First-principles data

formula & case & theory & Bader charge on the reacting Zn atom in the transition state [e] & Bader charge on the reacting F atom in the transition state [e] & Bader charge on the reacting Al atom in the transition state [e] & Bader charge on the reacting Cl atom in the transition state [e] \\
\hline
(110) surface of ZnF$_2$ & ligand transfer F* + AlCl(CH3)2 → Cl* + AlF(CH3)2, which hands Cl to a top Zn atom (originally bonded to 5 F), 1.65 nm^2 surface supercell & r2SCAN+rVV10 & 1.43 & -0.86 & 2.50 & -0.63 \\